First-principles data

Calculations on NiP2Se7 in C2/m with r²SCAN+rVV10 yield a formation energy from the elements of -0.07 eV/atom. With r²SCAN+rVV10, we obtain for zircon-type VYO4 a magnetic moment per atom of 0.00 Bohr magnetons per atom. Calculations on VSbF8 in P1 with r²SCAN+rVV10 yield an atomic volume of 15.9 Å3/atom. Calculations on the (110) Zn7Hf9 surface in Pm-3m with r²SCAN yield an E_surf of 1.82 J/m^2. Calculations on Li3NaN in Fd-3m with r²SCAN yield an incompressibility of 31 GPa. With r²SCAN, we obtain for HfB12 in Fm-3m an atomic volume of 7.7 Å3/atom. With r²SCAN, we obtain for Ta2Mo2C3 in I4/mmm a G of 193 GPa and a tensile modulus of 478 GPa. Calculations on La6NbNi in Pmma with r²SCAN yield an atomic volume of 32.5 Å3/atom.